Computed values

Formula	Case	Theory	Remark	⁷¹Ga QCC (C_Q) [MHz]
amorphous Ga2O3	Ga atom (bonded to 5 O; 3.37 Å from the defect) at interstitial H (charge -1; as a hydroxyl; nearest metals Ga at 2.5 Å, Ga at 2.6 Å, Ga at 3.1 Å, Ga at 3.1 Å and Ga at 3.2 Å)	HSE06 on r²SCAN geometries	such values missed their lab check; a learned potential made the glass; metals trap two of the electrons; includes a lasting rearrangement of the glass	-9.5